- Co9Se8 (space group I4/mmm): WC density of states within about 0.4 eV of the Fermi level 0.551 states/eV per atom
- Ti2CrIr2CoGa2 (space group P-4m2): DFT (r2SCAN) density of states within about 0.4 eV of the Fermi level 0.506 states/eV per atom, spin polarisation near the Fermi level -8.44 %, largest spin moment on one atom 2.650 μB
- alpha-titanium aluminum carbide 312, gold-on-aluminum substitution (Au_Al), x_Au = 12.5%: r²SCAN+SOC density of states within about 0.4 eV of the Fermi level 0.332 states/eV per atom
- La2ScAg (space group P4mm), neutral silver antisite on the scandium site (Ag_Sc), 32-site supercell: hybrid DFT (HSE06) density of states within about 0.4 eV of the Fermi level 1.036 states/eV per atom
- CaPd6Cu6 (space group C2/m): SG4 density of states within about 0.4 eV of the Fermi level 0.410 states/eV per atom
- NaBa3Ru2O9 (space group P-3m1), Ca substituting for Ba (site 1 of 2), 1 in 6: HLE17 density of states within about 0.4 eV of the Fermi level 0.719 states/eV per atom
- Ni3AgCu4 (space group Pmm2): DFT (r2SCAN) density of states within about 0.4 eV of the Fermi level 0.801 states/eV per atom, spin polarisation near the Fermi level -42.90 %, shear modulus (Hill average) 63.01 GPa, Young's modulus (Hill average) 168.2 GPa, largest spin moment on one atom 0.500 μB, Poisson's ratio (Hill average) 0.334
- CaLaCo4 (space group F-43m), neutral lanthanum antisite on the calcium site (La_Ca), 24-site supercell: hybrid DFT (HSE06) (remark: doubtful: the run may have ended in a false, metastable or unconverged electronic or spin state) density of states within about 0.4 eV of the Fermi level 0.540 states/eV per atom, spin polarisation near the Fermi level -51.49 %, net spin moment of the cell 17.48 μB, largest spin moment on one atom 1.772 μB